| compound | symmetry | method | remark | result | experiment |
|---|---|---|---|---|---|
| Pt(111) on a CdAs2O6(10-10) substrate, lattice match 2 | - | r2SCAN+rVV10 | this method failed a lab check: work of separation | work of separation (WoS) 1.59 J/m2 | - |
| β-AlGa0.75In0.25O3/β-Al0.25In0.5Ga1.25O3 (substrate: β-Al0.5In0.5GaO3(010)) | - | a dielectric-dependent hybrid + spin-orbit coupling | - | band offset CBM(β-Al0.25In0.5Ga1.25O3) − CBM(β-AlGa0.75In0.25O3) -0.802 eV; calculated band gap of β-AlGa0.75In0.25O3 5.53 eV; calculated band gap of β-Al0.25In0.5Ga1.25O3 4.56 eV | - |
| GeSe(001)/CuGaSe2(110) | - | r2SCAN+rVV10 with HSE06 band edges | - | band offset VBM(GeSe) − VBM(CuGaSe2) 0.156 eV; band offset CBM(GeSe) − CBM(CuGaSe2) 0.124 eV | - |
| SiC(110) [F-43m]/trigonal SiO2(10-10) | - | r2SCAN+rVV10 with HSE06 band edges | - | band offset VBM(SiC) − VBM(SiO2) 2.47 eV; band offset CBM(SiC) − CBM(SiO2) -3.17 eV | the interface of SiO2 with SiC (3C): valence band offset = 2.9 eV (SiC's edge is the higher), conduction band offset = 3.6 eV (SiO2's edge is the higher) |
| Ru2B3(10-10) deposited on InGaSb2(100) [zincblende (110)] | - | r2SCAN+rVV10 with HSE06 band edges | this method failed a lab check: a barrier's change between two metals on one substrate | barrier height Φ_Bn -0.222 eV; barrier height Φ_Bp 0.334 eV | - |
| P-6m2 NbN(10-10) on R-3m Ba3V2O8(0001), fit 2 | - | r2SCAN+rVV10 | - | shortest interfacial contact distance 3.14 angstrom; interface dipole Δ 0.970 eV | - |
| Pmc21 AlInN2(100) [wurtzite (11-20)] on Fm-3m CaF2(110) | - | r2SCAN+rVV10 | - | work of separation (WoS) 1.30 J/m2; shortest interfacial contact distance 1.79 angstrom; interface dipole Δ 3.16 eV | - |
| Ga0.5Al0.5N/GaN (substrate: GaN(10−10)) | - | HSE06 + spin-orbit coupling | this method failed a lab check: barrier for holes | band offset VBM(Al0.5Ga0.5N) − VBM(GaN) -0.253 eV | - |
| SrPd2(100) deposited on tetragonal HfO2(001) | - | r2SCAN+rVV10 with HSE06 band edges | this method failed a lab check: a barrier's change between two metals on one substrate | barrier height Φ_Bn 1.73 eV; barrier height Φ_Bp 4.57 eV | - |
| Zr9S2(110) on a Na2Se(110) substrate | - | r2SCAN+rVV10 | this method failed a lab check: work of separation | work of separation (WoS) 1.18 J/m2 | - |
| vertical MoSTe/WTeSe heterostructure of monolayers | - | r2SCAN+rVV10 with HSE06 band edges | - | band offset CBM(MoSTe) − CBM(WTeSe) 0.588 eV | - |
| LaSi2/InAlP2(001) Schottky junction | - | r2SCAN with HSE06 band edges | this method failed a lab check: a barrier's change between two contacts on one III–V crystal; this method failed a lab check: a barrier's change between two nitrides or other such compounds on Si or Ge | barrier height Φ_Bn 1.04 eV; barrier height Φ_Bp 1.19 eV | - |
| ScGe/Si(001) Schottky junction | - | r2SCAN with HSE06 band edges | - | barrier height Φ_Bn 0.0390 eV; barrier height Φ_Bp 1.08 eV | - |
| Al5Ni2La | Immm | r²SCAN | - | work of adhesion W_ad on Mg(0001) (r2SCAN) 1.53 J/m2 | - |
| Nb5Ge3(110) on a ferroelectric orthorhombic ZrO2(110) substrate | - | r2SCAN+rVV10 | this method failed a lab check: work of separation | work of separation (WoS) 2.44 J/m2 | - |
| Zn7CdSe8 | F-43m | an estimate of the branch point (r2SCAN) | - | charge neutrality level above the VBM 1.25 eV | - |